Computed values

According to r2SCAN+rVV10, a free-standing (110) film of 8 cation layers cut from polar orthorhombic (Pca21) ZrO2 (polar axis c, with 3 HF taken up on each face per 37 Å² cell) (remark: not checked against measurements; sensitive to the arrangement of H) has a magnitude of the vacuum potential step across the slab of 0.00 eV and a ΔIP vs. bare film (bulk VBM reference, mean of both surfaces) of 1.76 eV. At the RPBE level, a Ru monomer on a pseudomorphic Ir monolayer supported on Ru(0001) (remark: not checked against measurements; functionals disagree on its spin; the added element's arrangement is assumed) shows a hopping barrier along the easiest diffusion direction of 0.289 eV. At the transition-state theory on r2SCAN+rVV10 level, the reaction AsH3(g) → AsH2* + H* (dissociative adsorption) at two bonded surface atoms (bare Ge and bare Ge) on otherwise H-terminated Ge(110) (1.36 nm² surface cell) (remark: this method missed its lab check on barriers) shows a common logarithm of the barrier-crossing frequency per free site, in s⁻¹, from the gas at 1 Torr and 300 °C of 2.2, a common logarithm of the barrier-crossing frequency per free site, in s⁻¹, from the gas at 1 Torr and 400 °C of 2.3, a common logarithm of the barrier-crossing frequency per free site, in s⁻¹, from the gas at 1 Torr and 500 °C of 2.3, a log10 of the rate constant in s⁻¹ from the adsorbed state at 300 °C of 7.5, a log10 of the rate constant in s⁻¹ from the adsorbed state at 400 °C of 8.3 and a log10 of the rate constant in s⁻¹ from the adsorbed state at 500 °C of 8.8. At the hybrid DFT (HSE06) level, a lattice vacancy in carbon (space group Fd-3m) (spin magnetic moments of 2 and 3 μB in charge states 0 and -1, respectively, metastable in charge state 0) (remark: such values missed their lab check) shows an E(q = 0, R_eq of q = -1) − E(q = 0, R_eq of q = 0) of 0.11 eV, an electron–phonon coupling strength (Huang–Rhys factor) in charge state 0, from the geometry of charge state -1 of 1.4, an effective vibrational energy ħΩ of the charge 0 state along the 0/-1 configuration coordinate of 78 meV, an E(q = -1, R_eq of q = 0) − E(q = -1, R_eq of q = -1) of 0.10 eV, an electron–phonon coupling strength (Huang–Rhys factor) in charge state -1, from the geometry of charge state 0 of 1.4 and an effective vibrational energy ħΩ of the charge -1 state along the 0/-1 configuration coordinate of 76 meV. At the r2SCAN with semicore states level, an O atom (bonded to 3 Ga at 1.81 to 2.02 Å) in amorphous GaZnO_x (Ga/Zn = 5/1) (pristine structure from quench run 1) (remark: such values missed their lab check; a learned potential made the glass) shows a C_Q(¹⁷O) of 5.51 MHz. At the r2SCAN-D4/SMD//B3LYP-D4 level, the aqueous cleavage of the Si-N bond of Si(OH)3-NHBH2 (a cluster model of SiBN) by HF2⁻ (3 further explicit waters, etchant at 1 mol/L, associative path) (remark: this method missed its lab check; ωB97M-V's Si-N barriers are far below those from measured etch rates) shows a Gibbs free energy barrier at 25 °C (largest rise from the reactants or any preceding minimum) of 65.6 kJ/mol and a common logarithm of the transition-state theory (TST) rate per bond per second in 1 molar etchant at 25 °C of 1.3. According to r2SCAN+rVV10, polar orthorhombic (Pca21) HfO2 with La on 12.5% of the cation sites and compensating vacancies on 3.12% of the O sites ((001) thin film under -2% epitaxial strain, equal biaxial, one Hf28La4O62 SQS supercell, single-domain, Cartesian 1 along the longest lattice vector of the polar cell, 3 along +P with fluorite as the zero of polarization) (remark: not checked against measurements; the polar phase is strongly distorted) has a stiffness coefficient C11 of 352 GPa, a stiffness coefficient C22 of 385 GPa, a stiffness coefficient C33 of 411 GPa, a stiffness coefficient C23 of 153 GPa, a stiffness coefficient C13 of 141 GPa and a stiffness coefficient C12 of 166 GPa. According to transition-state theory on optB88-vdW//r2SCAN+rVV10, the reaction MoO2Cl2 → MoO2Cl* + Cl* at a full inhibitor layer of butanal (bound by butanal → C4H7O* + ½ H2; 4.0 per nm²) on W(110) (clean surface) (A = 1.48 nm², P = 10 Pa) (remark: not checked against measurements; with estimated vibrations) has a log10(k/s⁻¹) from the adsorbed state at 400 °C of 5.3.